Simulation summary

InGa3P2Sb2 [R3m], +3% shear strain between [11-20] and [1-100] | SOGGA | energy relative to the unstrained structure 2.434 meV/atom | shear stress 1.022 GPa
epsilon1-copper germanide, +0.75% biaxial strain in the (001) plane | PET-OMat-S (machine-learned potential) | energy relative to the unstrained structure 0.672 meV/atom | average of the two in-plane principal stresses (tension taken as positive) 1.135 GPa
tetragonal beryllium zinc mercury sulfide Be₂ZnHgS₄ [P-42m, No. 111], +1% biaxial strain in the (001) plane | PET-OMAD-S (machine-learned potential) | energy relative to the unstrained structure 1.148 meV/atom | average of the two in-plane principal stresses (tension taken as positive) 1.004 GPa
trigonal W₃MoS₃Se₅ [P3m1, No. 156], +1% biaxial strain in the (0001) plane | rVV10 | energy relative to the unstrained structure 2.811 meV/atom | average of the two in-plane principal stresses (tension taken as positive) 2.186 GPa
stannite-type Cu₂HgSiTe₄, +3% biaxial strain in the (110) plane, other dimensions held | PET-MAD-S 1.6+D3(BJ) (machine-learned potential) | energy relative to the unstrained structure 19.14 meV/atom | average of the two in-plane principal stresses (tension taken as positive) 3.411 GPa
tetragonal potassium azide, -3% uniaxial strain along [100] | r2SCAN | energy relative to the unstrained structure 1.972 meV/atom | uniaxial stress (tension positive) -1.287 GPa
argutite (germanium dioxide), +2% uniaxial strain along [001] | SG4 | energy relative to the unstrained structure 4.476 meV/atom | uniaxial stress (tension positive) 7.662 GPa
tetragonal cesium silver chloride Cs₅AgCl₄ [I4/mmm, No. 139], +1.6% uniaxial strain along [001] | PET-MAD-S 1.6 (machine-learned potential) | energy relative to the unstrained structure 0.978 meV/atom | uniaxial stress (tension positive) 0.421 GPa